Computed values

MgAg2InF7 (Imma), Al substituting for In, 1 in 4 by r²SCAN -> substitution energy -4.33 eV
Sc2InN3 (C2/c), (010) surface, t_film = 9.6 Å by GGA-PBEsol -> electron affinity 3.78 eV
Ga6Te2Se3S (Cm) by revTPSS -> calculated smallest direct gap 1.360 eV
MoAl12 (Im-3) by AM05 -> density of states within about 0.4 eV of the Fermi level 0.342 states/eV per atom